Simulation summary

compound, space group, case, method, result
MgCu2Ga, C2/m, -, optPBE-vdW, N(E) within ~0.4 eV of E_F 0.288 states/eV per atom
monoclinic CuPb2As3, Cc, +3% biaxial strain in the (010) plane, r2SCAN, N(E) within ~0.4 eV of E_F 0.257 states/eV per atom; average in-plane stress (tensile positive) 2.604 GPa
Cr2GaC, C2/m, -, rev-vdW-DF2, N(E) within ~0.4 eV of E_F 0.930 states/eV per atom; spin polarisation of the electronic states near the Fermi level 3.02 %; highest spin moment of any atom 0.767 Bohr magnetons
rhombohedral CaY2Al9, R-3m, -, HSE06, N(E) within ~0.4 eV of E_F 0.392 states/eV per atom
orthorhombic Ta2WVS8, Pmm2, -, r²SCAN+rVV10, N(E) within ~0.4 eV of E_F 0.302 states/eV per atom; spin polarisation of the electronic states near the Fermi level -14.08 %; highest spin moment of any atom 1.364 Bohr magnetons
Au3Ga3SSe5, Cm, on the lattice of In3Ga3SSe5, r²SCAN+D3(BJ), N(E) within ~0.4 eV of E_F 0.293 states/eV per atom
C16 Zr2Ni, I4/mcm, -, WC, N(E) within ~0.4 eV of E_F 1.168 states/eV per atom
monoclinic Ca4TeSBr2, P2/m, -, optPBE-vdW, N(E) within ~0.4 eV of E_F 0.511 states/eV per atom
monoclinic InGaP2, C2/m, -, LDA, N(E) within ~0.4 eV of E_F 0.481 states/eV per atom
Hf3ZrV2N6, P-6m2, -, r2SCAN, N(E) within ~0.4 eV of E_F 0.486 states/eV per atom
tetragonal TaNb2W3, P4/mmm, -, r2SCAN, N(E) within ~0.4 eV of E_F 0.725 states/eV per atom; highest Γ-point phonon frequency of the simulation cell 249.1 1/cm
orthorhombic Sn2Si3, Imm2, -, LDA, N(E) within ~0.4 eV of E_F 0.109 states/eV per atom